{"compound": "ordered AlP0.625As0.375", "space_group": "Pm", "system": "on the lattice of Ga8P5As3", "method": "PBE+D3(BJ)", "calculated smallest direct gap [eV]": 1.770}
{"compound": "CoSbS", "space_group": "P213", "system": "-1.5% uniaxial strain along [001]", "method": "PBEsol", "calculated smallest direct gap [eV]": 0.693, "measured": "unstrained CoSbS (pararammelsbergite type, Pbca): band gap = 0.5 eV (thermal gap, from data above 600 K, resistivity vs temperature)"}
{"compound": "Bi2S3 (bismuth(III) sulfide)", "space_group": "R-3m", "system": "+1.5% biaxial strain in the (0001) plane, other dimensions held", "method": "GW (G0W0 from PBE)", "calculated smallest direct gap [eV]": 1.109, "measured": "Bi2S3 (Pnma): smallest direct gap = 1.7 eV (electrodeposited film)"}
{"compound": "Zr3HfO8", "space_group": "P-4m2", "method": "r2SCAN", "calculated smallest direct gap [eV]": 4.695}